compound & symmetry & theory & result \\
\hline
TiAu3Al2 & P63/mmc & DFT (r2SCAN) & mean net atomic charge of Ti from Bader analysis 1.43 e; mean net atomic charge of Au from Bader analysis -1.64 e; mean net atomic charge of Al from Bader analysis 1.74 e \\
C$_{2}$H$_{4}$N$_{5}$NaO$_{6}$ & C2/c & r2SCAN+rVV10 & mean net atomic charge of Na from Bader analysis 0.90 e; mean net atomic charge of C from Bader analysis 1.43 e; mean net atomic charge of O from Bader analysis -0.73 e; mean net atomic charge of N from Bader analysis -0.37 e; mean net atomic charge of H from Bader analysis 0.62 e \\
C6H8O5 & P2/c & r2SCAN+rVV10 & mean net atomic charge of C from Bader analysis 0.36 e; mean net atomic charge of H from Bader analysis 0.50 e; mean net atomic charge of O from Bader analysis -1.23 e \\
NaCd$_{2}$InTe$_{4}$ & I$\bar{4}$2m & r2SCAN+rVV10 & mean net atomic charge of Na from Bader analysis 0.82 e; mean net atomic charge of Cd from Bader analysis 0.62 e; mean net atomic charge of In from Bader analysis 0.86 e; mean net atomic charge of Te from Bader analysis -0.73 e \\
LiAgSnBr4 & Imma & r2SCAN+rVV10 & mean net atomic charge of Li from Bader analysis 0.90 e; mean net atomic charge of Ag from Bader analysis 0.53 e; mean net atomic charge of Sn from Bader analysis 1.20 e; mean net atomic charge of Br from Bader analysis -0.66 e \\
Ca$_{3}$PdGa$_{3}$Si$_{2}$ & P$\bar{6}$2m & DFT (r2SCAN) & mean net atomic charge of Ca from Bader analysis 1.33 e; mean net atomic charge of Pd from Bader analysis -1.11 e; mean net atomic charge of Ga from Bader analysis -0.10 e; mean net atomic charge of Si from Bader analysis -1.29 e \\
Pb$_{3}$Ga$_{3}$SbSi$_{2}$O$_{14}$ & P321 & DFT (r2SCAN) & mean net atomic charge of Pb from Bader analysis 1.50 e; mean net atomic charge of Ga from Bader analysis 1.98 e; mean net atomic charge of Sb from Bader analysis 3.09 e; mean net atomic charge of Si from Bader analysis 3.30 e; mean net atomic charge of O from Bader analysis -1.44 e \\
Ti$_{2}$ZnAl$_{3}$ & Cmmm & DFT (r2SCAN) & mean net atomic charge of Ti from Bader analysis 0.93 e; mean net atomic charge of Zn from Bader analysis -0.91 e; mean net atomic charge of Al from Bader analysis -0.32 e \\
C$_{19}$H$_{16}$BrP & P2$_{1}$ & r2SCAN+rVV10 & mean net atomic charge of C from Bader analysis -0.09 e; mean net atomic charge of H from Bader analysis 0.01 e; mean net atomic charge of P from Bader analysis 1.56 e; mean net atomic charge of Br from Bader analysis -0.11 e \\
Y$_{4}$Ag$_{2}$InAl & R$\bar{3}$m & DFT (r2SCAN) & mean net atomic charge of Y from Bader analysis 1.54 e; mean net atomic charge of Ag from Bader analysis -1.37 e; mean net atomic charge of In from Bader analysis -1.75 e; mean net atomic charge of Al from Bader analysis -1.67 e \\
EuMnNH$_{2}$ & P4/mmm & DFT (r2SCAN) & mean net atomic charge of Eu from Bader analysis 1.56 e; mean net atomic charge of Mn from Bader analysis 1.11 e; mean net atomic charge of N from Bader analysis -1.58 e; mean net atomic charge of H from Bader analysis -0.54 e \\
Ta$_{6}$W$_{2}$Mo & C2/m & DFT (r2SCAN) & mean net atomic charge of Ta from Bader analysis 0.28 e; mean net atomic charge of W from Bader analysis -0.70 e; mean net atomic charge of Mo from Bader analysis -0.28 e \\
UAs & Pm-3m & DFT (r2SCAN) & mean net atomic charge of U from Bader analysis 1.27 e; mean net atomic charge of As from Bader analysis -1.27 e \\
Rb$_{2}$Cd$_{3}$(SO$_{4}$)$_{3}$(OH)$_{2}$·2H$_{2}$O & Cmc2$_{1}$ & DFT (r2SCAN) & mean net atomic charge of Rb from Bader analysis 0.91 e; mean net atomic charge of Cd from Bader analysis 1.43 e; mean net atomic charge of H from Bader analysis 0.61 e; mean net atomic charge of S from Bader analysis 4.06 e; mean net atomic charge of O from Bader analysis -1.37 e \\
Ag$_{6}$Al & C2/m & DFT (r2SCAN) & mean net atomic charge of Ag from Bader analysis -0.17 e; mean net atomic charge of Al from Bader analysis 1.03 e \\
CaAg$_{2}$Ge & Cm & DFT (r2SCAN) & mean net atomic charge of Ca from Bader analysis 1.40 e; mean net atomic charge of Ag from Bader analysis -0.45 e; mean net atomic charge of Ge from Bader analysis -0.51 e \\
La$_{4}$CuTe$_{3}$ & P2/c & r2SCAN+rVV10 & mean net atomic charge of La from Bader analysis 1.46 e; mean net atomic charge of Cu from Bader analysis -1.65 e; mean net atomic charge of Te from Bader analysis -1.40 e \\
YMg$_{3}$Co & P2$_{1}$/m & DFT (r2SCAN) & mean net atomic charge of Y from Bader analysis 1.34 e; mean net atomic charge of Mg from Bader analysis 0.76 e; mean net atomic charge of Co from Bader analysis -3.62 e \\
Fe3Ni7Pd2 & C2/m & DFT (r2SCAN) & mean net atomic charge of Fe from Bader analysis 0.50 e; mean net atomic charge of Ni from Bader analysis -0.08 e; mean net atomic charge of Pd from Bader analysis -0.49 e \\
CaTlH & P4/nmm & DFT (r2SCAN) & mean net atomic charge of Ca from Bader analysis 1.41 e; mean net atomic charge of Tl from Bader analysis -0.62 e; mean net atomic charge of H from Bader analysis -0.79 e \\
Sr$_{2}$Rh$_{3}$PdAs$_{4}$ & P$\bar{4}$m2 & DFT (r2SCAN) & mean net atomic charge of Sr from Bader analysis 1.41 e; mean net atomic charge of Rh from Bader analysis -0.44 e; mean net atomic charge of Pd from Bader analysis -0.31 e; mean net atomic charge of As from Bader analysis -0.30 e \\
Mg$_{12}$RhCu$_{6}$ & Im$\bar{3}$ & DFT (r2SCAN) & mean net atomic charge of Mg from Bader analysis 1.44 e; mean net atomic charge of Rh from Bader analysis -5.87 e; mean net atomic charge of Cu from Bader analysis -1.90 e \\
NiPdB & Fdd2 & DFT (r2SCAN) & mean net atomic charge of Ni from Bader analysis 0.15 e; mean net atomic charge of Pd from Bader analysis -0.08 e; mean net atomic charge of B from Bader analysis -0.07 e \\
CeYH$_{2}$I$_{4}$ & P$\bar{6}$m2 & r2SCAN+rVV10 & mean net atomic charge of Ce from Bader analysis 1.76 e; mean net atomic charge of Y from Bader analysis 1.94 e; mean net atomic charge of H from Bader analysis -0.63 e; mean net atomic charge of I from Bader analysis -0.61 e \\